{"compound": "In2Te", "space_group": "P-3m1", "method": "DFT (r2SCAN)", "dimensionless electron–phonon coupling (EPC) strength λ": 0.56, "Σλ_ν/λ for the three lowest phonon branches (ν = 1–3) [%]": 46, "superconducting Tc [K]": 0.89, "superconducting Tc from anisotropic theory [K]": 0.91, "McMillan Tc [K]": 1.0, "Tc (Allen-Dynes) [K]": 1.0}
{"compound": "Mn3Nb6O11", "space_group": "P-3m1", "method": "r2SCAN+U", "rms atomic displacement of manganese per Cartesian direction at 298 K [angstrom]": 0.075, "rms atomic displacement of niobium per Cartesian direction at 298 K [angstrom]": 0.054, "rms atomic displacement of oxygen per Cartesian direction at 298 K [angstrom]": 0.072}
{"compound": "NiPtSi2", "space_group": "P2_1/m", "system": "for T = 600 K", "method": "DFT (r2SCAN)", "median mean free path Λ of thermal energy carriers [nm]": 22, "median velocity of the phonons responsible for heat conduction [km/s]": 2.6, "median lifetime of the phonons responsible for heat conduction [ps]": 7.5}
{"compound": "TcP3", "space_group": "Pnma", "system": "electrons as charge carriers", "method": "HSE06+SOC", "thermoelectric power at 300 K and a carrier density of 1e+18 cm⁻³ [μV K⁻¹]": -492, "thermoelectric power at 300 K and a carrier density of 1e+19 cm⁻³ [μV K⁻¹]": -299, "thermoelectric power at 300 K and a carrier density of 1e+20 cm⁻³ [μV K⁻¹]": -144, "thermoelectric power at 300 K and a carrier density of 1e+21 cm⁻³ [μV K⁻¹]": -64}